DFT results

r2SCAN run on 4H-carborundum, Pd dopant on a Si site (Pd_Si), 4H, Si(h) site, charge state -1, 3 unpaired electrons finished: distance from Pd to C (the 3 nearest C) = 2.08 Å, stretching force constant between Pd and C (the 3 nearest C) = 7.6 eV/Å², distance from Pd to C (the 4th nearest C) = 2.10 Å, stretching force constant between Pd and C (the 4th nearest C) = 7.3 eV/Å²
HSE06 run on cubic diamond (carbon), substitutional Pd atom (Pd_C), defect charge -1, spin magnetic moment 3 μB (remark: its small supercell probably lowers the symmetry; from a small supercell, whose images affect the defect strongly) finished: distance from Pd to C (the 4 nearest C) = 1.86 Å, stretching force constant between Pd and C (the 4 nearest C) = 26.6 eV/Å²